Simulation summary

compound & system & theory & remark & initial-state ΔBE(In 1s) vs. the In mean in the defect-free film [eV] & defect-induced initial-state shift in the In 1s binding energy of the same atom [eV] \\
\hline
InGaZnO4 in the amorphous phase & In atom (bonded to 5 O; 2.21 Å from the defect) at an O vacancy (charge +2; the missing O was bonded to 3 In; nearest metals In at 2.1 Å, In at 2.2 Å, In at 2.2 Å, Zn at 3.0 Å and In at 3.2 Å) & r2SCAN & not checked against measurements; a learned potential made the glass; without the cell's charged background, about 0.2 eV higher per unit of positive charge; with the core hole its sign may differ & 0.24 & -0.01 \\